Calculations on an In atom (bonded to 6 O; 3.41 Å from the defect) at an O vacancy (charge 0; the missing O was bonded to 3 In and 1 Zn; nearest metals In at 2.0 Å, In at 2.1 Å, In at 2.5 Å, Zn at 2.8 Å and In at 3.0 Å) in amorphous In-Zn mixed oxide with a molar In-to-Zn ratio of 2:1 with HSE06 on r2SCAN geometries (remark: such values missed their lab check, which had only other elements; a learned potential made the glass; it may ionize in a larger cell) yield a QCC C_Q for In-115 of -170 MHz.